When ZnMe2 adsorbed on hydroxylated α-Al2O3(0001), with 15.3 bridging OH per nm² (molecularly adsorbed at 0.73 per nm²) is calculated with HSE06-D3//r²SCAN+rVV10 (remark: not checked against measurements), the ΔE$_{ads}$ (negative means binding) is -0.84 eV.